CsNb4O5F [P4/mmm]; DFT-r2SCAN; shear modulus: 99 GPa; Young's modulus: 243 GPa
Ge(SeO$_3$)$_2$ [P2$_1$/c, no. 14]; Boltzmann equation in the hybrid HSE06; share of the lattice thermal conductivity that is tunnelling between modes at 300 K by the Boltzmann equation in HSE06: 2.54 %; ratio of the best direction's lattice thermal conductivity to the worst's at 300 K by the Boltzmann equation in HSE06: 2.02; lattice thermal conductivity in its worst direction at 300 K by the Boltzmann equation in HSE06: 6.54 W/(m K); mean width of the phonons, as a share of their frequency, at 300 K by the Boltzmann equation in HSE06: 1.31 %; mean lattice thermal conductivity at 300 K by the Boltzmann equation in HSE06: 9.49 W/(m K); mean lattice thermal conductivity in HSE06 at 300 K in grains of 20 nm: 3.28 W/(m K)